Computed values

cubic chromium nitride (110) surface, 7.2-Å-thick slab by DFT (PBEsol) (remark: not the ground state; doubtful: the cells may be in different spin or electronic states, so their differences needn't come from the stated change) → surface energy 1.64 J/m²
CoCu (001) surface (No. 10), 18.2-Å-thick slab by r2SCAN meta-GGA (remark: doubtful: it includes the strain energy of another functional's geometry) → surface energy 1.83 J/m²